Formula & Symmetry & System & Functional & Result \\
\hline
barium diselenide & I4/mmm & - & PBE+D3 & lowest optical phonon at the zone centre (negative if imaginary) 55.45 cm⁻¹ \\
intermetallic La2AuZn & P4/mmm & - & DFT (r2SCAN) & calculated band gap 0.00 eV \\
yttrium oxyselenide & I4/mmm & - & GW (G₀W₀@PBE) & calculated smallest direct gap 3.775 eV \\
molybdenum chromium antimonide MoCrSb4 & P2 & (010)-plane biaxial strain: -2% & DFT (PBE) & lattice constant a 6.027 Å; lattice constant b 3.349 Å; lattice constant c 6.867 Å; density 7.608 g/cm³; mean distance to the nearest neighbour 2.692 Å; shortest distance from Cr to its first shell of neighbours 2.684 Å \\